DFT results

r2SCAN+D4 gives orthorhombic GaAlNBi in Pmn2$_1$ a density of states within about 0.2 eV of the Fermi energy of 0.280 states/eV per atom.